Simulation summary

With HSE06, as a correction to r2SCAN, we obtain for the (111) surface of hafnium titanium oxide Hf7TiO16 in P-1 an EA (HSE06) of 3.25 eV and a HSE06-calculated ionization energy (IE) of 7.92 eV. Calculations on the (10-12) surface of yttrium scandium nitride YSc2N3 in P-3m1 with HSE06, as a correction to r2SCAN yield an EA (HSE06) of 2.96 eV and a HSE06 ionization potential of the most stable surface of 3.86 eV. With HSE06, as a correction to r2SCAN, we obtain for the (100) surface of Tb(SeO3)F in P21/m (remark: about 0.5 eV more on a face of like energy; 4f levels left out) an EA (HSE06) of 2.49 eV and a HSE06-calculated ionization energy (IE) of 8.11 eV. Calculations on the (10-1) surface of scandium aluminum nitride ScAl3N4 in Cm with HSE06, as a correction to r2SCAN (remark: from the mean of two faces 1.8 eV apart) yield an EA (HSE06) of 0.96 eV and a HSE06 ionization potential of the most stable surface of 6.02 eV. Calculations on the (110) surface of MgAl2GeN4 in I-42m with HSE06, as a correction to r2SCAN (remark: from the mean of two faces 0.8 eV apart) yield an EA (HSE06) of 1.92 eV and a HSE06 ionization potential of the most stable surface of 6.65 eV. Calculations on the (100) surface of xenotime YPO4 in I41/amd with HSE06, as a correction to r2SCAN yield an EA (HSE06) of 0.96 eV and a HSE06-calculated ionization energy (IE) of 8.80 eV. Calculations on the (111) surface of lanthanum yttrium oxide La3YO6 in Ia-3 with HSE06, as a correction to r2SCAN yield an EA (HSE06) of 1.40 eV and a HSE06 ionization potential of the most stable surface of 5.95 eV. Calculations on the (010) surface of fergusonite-type SmTaO4 with HSE06, as a correction to r2SCAN (remark: 4f levels left out) yield an EA (HSE06) of 2.67 eV and a HSE06-calculated ionization energy (IE) of 8.35 eV. Calculations on the (010) surface of fergusonite LaNbO4 in C2/c with HSE06, as a correction to r2SCAN yield an EA (HSE06) of 2.54 eV and a HSE06-calculated ionization energy (IE) of 7.87 eV. With HSE06, as a correction to r2SCAN, we obtain for the (0001) surface of lanthanum bismuth oxide La3BiO6 in R-3 an EA (HSE06) of 0.19 eV and a HSE06 ionization potential of the most stable surface of 4.05 eV. Calculations on the (001) surface of antiferroelectric PbZrO3 with HSE06, as a correction to r2SCAN (remark: from the mean of two faces 0.5 eV apart) yield an EA (HSE06) of 1.47 eV and a HSE06-calculated ionization energy (IE) of 5.40 eV. With HSE06, as a correction to r2SCAN, we obtain for the (10-11) surface of lithium calcium oxide Li2CaO2 in P-3m1 (remark: about 0.3 eV less on a face of like energy) an EA (HSE06) of -1.45 eV and a HSE06 ionization potential of the most stable surface of 4.94 eV.